Simulation summary

R-stacked bilayer MoSe2 halfway between the AbA BcB and AbA CaC stackings, with +2% biaxial strain applied, stacking notation starts at the bottom, capitals mark anions / r2SCAN+rVV10 (remark: not checked against measurements) / ΔE relative to AbA BcB stacking: 16.60 meV per unit cell / vertical separation between the closest atomic planes of neighboring layers: 3.337 Å
0°-aligned WSe2/WSe2 bilayer with both layers on AbA sites, site letters run upward through the stack, cations lowercase and anions uppercase / rev-vdW-DF2 (remark: not checked against measurements; sensitive to the choice of valence shells) / ΔE relative to AbA BcB stacking: 73.08 meV per unit cell / vertical separation between the closest atomic planes of neighboring layers: 3.796 Å